r2SCAN meta-GGA predicts that an O atom (bonded to 1 In and 2 Ga at 1.83 to 2.11 Å) in amorphous InGaZnO₄ with a low mass density of 4.75 g cm⁻³ (quenched, defect-free, sample ID 7) (remark: such values missed their lab check; a learned potential made the glass) has a ¹⁷O quadrupole coupling C_Q (eQV_zz/h) of 5.80 MHz and an EFG asymmetry parameter η of 0.20.